crystal; case; functional; remark; result
aqueous-phase reaction SiH2(OH)-Si(SiH3)2GeH3 + F⁻ (Si–Si cleavage, SiGe cluster model); extra explicit waters: 3, etchant: 1 M, mechanism: associative; PBE0-D3(BJ)/SMD//B3LYP-D4; "this method missed its lab check; the change with temperature is unreliable"; log10 of the Eyring rate per bond in s⁻¹ (80 °C, 1 mol/L of etchant) 5.1
aqueous Zr–N bond cleavage by HF and H3O⁺ in the Zr(OH)3-NH2 cluster model of an oxidized zirconium nitride surface; route starting with metal binding of the new group, in 1 M pre-associated etchant with 3 extra explicit solvent waters; LC-ωPBE-D3(BJ)/SMD//B3LYP-D4; "this method missed its lab check; the change with temperature is unreliable; the metal has fewer neighbors than in many solids, so may react far more easily than its film; the metal may hold too few waters; ωB97M-V's barriers on metals are below measured ones"; log10 of the Eyring rate per bond in s⁻¹ (80 °C, 1 mol/L of preassociated etchant) 5.4
aqueous Si–N bond cleavage by HF and H3O⁺ at a Si(OH)-NH corner site of the Si4(NH)6 cage model of silicon nitride (other corners H-terminated); extra explicit H2O: 3, etchant: 1 mol/L, preassociated, pathway: direct, no adduct; r2SCAN-D4/SMD//B3LYP-D4; "this method missed its lab check; the change with temperature is unreliable; ωB97M-V's Si-N barriers are far below those from measured etch rates"; log10 of the Eyring rate per bond in s⁻¹ (80 °C, 1 mol/L of preassociated etchant) 10.6
breaking of the W-O bond in a cluster model of WO3, WO2(OH)-OWO2OH, by aqueous H2O2 along a pathway that preserves the latter's O-O bond; 3 extra explicit H2O, [etchant] = 1 M, incoming ligand coordinates to the metal first; LC-ωPBE-D3(BJ)/SMD//B3LYP-D4; "this method missed its lab check; the change with temperature is unreliable; a lower path may exist; the metal has fewer neighbors than in many solids, so may react far more easily than its film; the metal may hold too few waters; ωB97M-V's barriers on metals are below measured ones; forms with a further bridge, which can be much lower, were left out"; log10 of the Eyring rate per bond in s⁻¹ (80 °C, 1 mol/L of etchant) 3.3
the aqueous oxidation of the Si-H bond of SiH(SiH3)2-H (a cluster model of silicon) by H2O2 with H3O⁺; 3 further explicit waters, etchant at 1 mol/L, its parts already together, one-step oxidation; r2SCAN-D4/SMD//B3LYP-D4; "this method missed its lab check; the change with temperature is unreliable"; log10 of the Eyring rate per bond in s⁻¹ (80 °C, 1 mol/L of preassociated etchant) -1.3
Ga-Sb bond breaking by HCl(aq) in GaSb modeled as a GaCl2(H2O)-SbH2 cluster; route starting with metal binding of the new group, in 1 M pre-associated etchant with 3 extra explicit solvent waters; LC-ωPBE-D3(BJ)/SMD//B3LYP-D4; "this method missed its lab check; the change with temperature is unreliable; the metal has fewer neighbors than in many solids, so may react far more easily than its film; the metal may hold too few waters; ωB97M-V's barriers on metals are below measured ones"; log10 of the Eyring rate per bond in s⁻¹ (80 °C, 1 mol/L of preassociated etchant) 4.8
breaking of the Zr-O bond in a cluster model of ZrO2, ZrF3-OZr(OH)3, by aqueous H2O2 along a pathway that preserves the latter's O-O bond; 3 extra explicit H2O, [etchant] = 1 M, incoming ligand coordinates to the metal first; LC-ωPBE-D3(BJ)/SMD//B3LYP-D4; "this method missed its lab check; the change with temperature is unreliable; the metal has fewer neighbors than in many solids, so may react far more easily than its film; the metal may hold too few waters; ωB97M-V's barriers on metals are below measured ones; forms with a further bridge, which can be much lower, were left out"; log10 of the Eyring rate per bond in s⁻¹ (80 °C, 1 mol/L of etchant) 6.4
the aqueous cleavage of the Si-N bond of SiF3-N(SiH3)2 (a cluster model of silicon nitride) by water (helped by F⁻); 3 further explicit waters, etchant at 1 mol/L, associative path; PBE0-D3(BJ)/SMD//B3LYP-D4; "this method missed its lab check; the change with temperature is unreliable; ωB97M-V's Si-N barriers are far below those from measured etch rates"; log10 of the Eyring rate per bond in s⁻¹ (80 °C, 1 mol/L of etchant) 3.2
Si–N bond cleavage in SiH(NH2)2–NHSiH3 (cluster model of H-rich nitride or polysilazane) by HF with H3O⁺ in aqueous solution; 3 extra explicit H2O, [preassociated etchant] = 1 M, associative mechanism; LC-ωPBE-D3(BJ)/SMD//B3LYP-D4; "this method missed its lab check; the change with temperature is unreliable; probably overstates the barrier, as another protonated group would leave first; ωB97M-V's Si-N barriers are far below those from measured etch rates"; log10 of the Eyring rate per bond in s⁻¹ (80 °C, 1 mol/L of preassociated etchant) 9.1
acid hydrolysis of the Si–N bond in the silicon nitride cluster model Si(NH2)3-NHSi(OH)3 by H3O⁺ in aqueous solution; extra explicit waters: 3, etchant: 1 M, mechanism: associative; PBE0-D3(BJ)/SMD//B3LYP-D4; "this method missed its lab check; the change with temperature is unreliable; probably overstates the barrier, as another protonated group would leave first; ωB97M-V's Si-N barriers are far below those from measured etch rates"; "log10 of the Eyring rate per bond in s⁻¹ (80 °C, 1 mol/L of etchant) 3.5; log10 of the Eyring rate per bond in s⁻¹ (160 °C, 1 mol/L of etchant) 5.1"
cleavage of the Si–O bond by aqueous OH⁻ in the Si(OSiH3)2F-OSiH3 cluster model of SiO2; extra explicit waters: 3, etchant: 1 M, mechanism: associative; r2SCAN-D4/SMD//B3LYP-D4; "this method missed its lab check; the change with temperature is unreliable"; log10 of the Eyring rate per bond in s⁻¹ (80 °C, 1 mol/L of etchant) 5.4
the aqueous cleavage of the In-P bond of In(OH)2(H2O)-PH2 (a cluster model of InP) by HF; 3 further explicit waters, etchant at 1 mol/L, a path on which the metal first binds the new group; LC-ωPBE-D3(BJ)/SMD//B3LYP-D4; "this method missed its lab check; the change with temperature is unreliable; the metal has fewer neighbors than in many solids, so may react far more easily than its film; the metal may hold too few waters; ωB97M-V's barriers on metals are below measured ones"; log10 of the Eyring rate per bond in s⁻¹ (80 °C, 1 mol/L of etchant) 3.2